With r²SCAN, we obtain for monoclinic potassium osmate in C2/m an electron effective mass along a of 12 mₑ and an electron effective mass along b of 29 mₑ.
Calculations on cubic NpAl3 in Pm-3m with r²SCAN yield a reflectivity at 450 nm of 55 %, a reflectivity at 550 nm of 56 %, a reflectivity at 633 nm of 54 % and a reflectivity at 650 nm of 54 %.
With r2SCAN+rVV10, we obtain for Sr5P3 in P63/mcm a mean atoms-in-molecules (AIM) charge on Sr of 1.32 e and a mean atoms-in-molecules (AIM) charge on P of -2.07 e.
Calculations on Ba2Ca6Mg in C2/m with r²SCAN yield an electric field gradient V_zz at Ba of -6.52 ×10²¹ V/m², an asymmetry parameter of the electric field gradient at Ba of 0.72, a magnitude of e²qQ/h at the Ba site of 37.2 MHz, a maximum barium nuclear quadrupole resonance (NQR) frequency of 20.1 MHz, an electric field gradient V_zz at Mg of -0.41 ×10²¹ V/m² and an asymmetry parameter of the electric field gradient at Mg of 0.17.